Computed values

[HISS+SOC] Mg2LaZn2 (I4/mmm): computed band gap = 0.0 eV
[GGA-PBEsol] Mn3PtN antiperovskite, fixed Mn3CuN cell: density of states within about 0.2 eV of the Fermi level = 1.152 states/eV per atom, largest spin moment on one atom = 0.000 μB
[r²SCAN] Sr2Na2NiO2Se2 (No. 139) (remark: doubtful; without LO-TO splitting): top optical phonon = 419 cm⁻¹
[SCAN] GaBAs2 (No. 156), biaxially strained by -1.2% in the (0001) plane: energy relative to the unstrained cell = 3.676 meV/atom, mean in-plane stress, positive in tension = -2.932 GPa
[HSE] Cs2Ag2TiSe4 (No. 21) (remark: doubtful: it includes the strain energy of another functional's geometry): energy of formation = -1.1 eV per atom
[PET-OMat-S (machine-learned potential)] ZrRh2Au (No. 123) (remark: without LO-TO splitting): top optical phonon = 191 cm⁻¹
[HSE06+D3(BJ)] TaNb3Se2 (No. 99), biaxially strained by +1.5% in the (001) plane: computed band gap = 0.0 eV
[TM] Ti2Te (No. 139): density of states within about 0.2 eV of the Fermi level = 0.727 states/eV per atom, mean Fermi velocity = 3.955 10⁵ m/s
[GGA-PBEsol] ErFe2Si2 (No. 139), biaxially strained by +2% in the (001) plane: net moment = 0.6 μB per atom
[r²SCAN] rock-salt gallium mononitride (No. 225), -1% strain applied along the [001] axis: computed band gap = 1.0 eV [expt.: unstrained GaN (P63mc): band gap 3.4 eV (bulk)]
[GGA-PBEsol] La2AlPb (No. 38): bulk modulus = 53 GPa
[HSE] KBa2PO (No. 123): computed band gap = 1.1 eV